Simulation summary

Crystal	Space group	Case	Method	Result
LaZrN2	R-3m	neutral C interstitial, 28-atom cell	DFT (r2SCAN)	density of states within about 0.4 eV of the Fermi level 0.241 states/eV per atom
PtCu3 intermetallic	No. 221	vanadium substitutional on Pt, on 1 of 8 sublattice sites	N12	density of states within about 0.4 eV of the Fermi level 0.460 states/eV per atom; spin polarisation near the Fermi level 12.97 %; largest spin moment on one atom 1.938 μB
scandium carbide (Sc2C)	No. 164	Cd substitutional on Sc (CdSc), on 1 of 18 sublattice sites	r²SCAN+SOC	density of states within about 0.4 eV of the Fermi level 0.658 states/eV per atom
Y2RuFe3	P63/mmc	Zr substituting for Y, 1 in 12	DFT (PBEsol)	density of states within about 0.4 eV of the Fermi level 1.065 states/eV per atom; spin polarisation near the Fermi level -17.02 %; net spin moment of the cell 28.04 μB; largest spin moment on one atom 1.849 μB
barium gold antimonide (Ba2AuSb)	No. 123	Sr substitutional on Ba (SrBa), on 1 of 16 sublattice sites	DFT (r2SCAN)	density of states within about 0.4 eV of the Fermi level 0.321 states/eV per atom
2H-NbS2	P63/mmc	-	DFT (PBEsol)	density of states within about 0.4 eV of the Fermi level 0.726 states/eV per atom
Zr2AuAg intermetallic	No. 139	Cd substitutional on Au (CdAu), on 1 of 8 sublattice sites	DFT (r2SCAN)	density of states within about 0.4 eV of the Fermi level 0.927 states/eV per atom
Pt2Au2Cu3 intermetallic	No. 2	-	DFT (LDA)	density of states within about 0.4 eV of the Fermi level 0.452 states/eV per atom
B20 PtAl	P213	Mg substituting for Al, 12.5% Mg	hybrid DFT (HSE06)	density of states within about 0.4 eV of the Fermi level 0.285 states/eV per atom
sodium indium germanide (NaInGe)	No. 216	-	DFT (LDA)	density of states within about 0.4 eV of the Fermi level 0.114 states/eV per atom
V4C2PS	P-6m2	B substituting for C, 1 in 8	optB88-vdW	density of states within about 0.4 eV of the Fermi level 0.606 states/eV per atom
Mn2GeS4	No. 141	N substitutional on S (NS), on 1 of 16 sublattice sites	DFT (r2SCAN)	density of states within about 0.4 eV of the Fermi level 0.519 states/eV per atom; spin polarisation near the Fermi level 12.30 %; net spin moment of the cell 29.18 μB; largest spin moment on one atom 3.659 μB